First-principles data

Crystal  Case  Method  Remark  Metastable (+2/+1) double donor level above the valence band [eV]
baddeleyite-type HfO2  strontium-on-hafnium substitution adjacent to a tungsten-on-hafnium substitution (Sr(Hf)–W(Hf))  r²SCAN  the host may rearrange around Sr_Hf–W_Hf(+2)  -0.11